First-principles data

Within PBEsol, Hf3Rh2PdGaAl2 (Amm2, no. 38) is found to have a lowest optical phonon at the zone centre (negative if imaginary) of 96.22 cm⁻¹.

Y5ScCu4 (P4/mmm, no. 123) was studied in PET-OMat-S (machine-learned potential), where its lowest optical phonon at the zone centre (negative if imaginary) equals 42.76 cm⁻¹.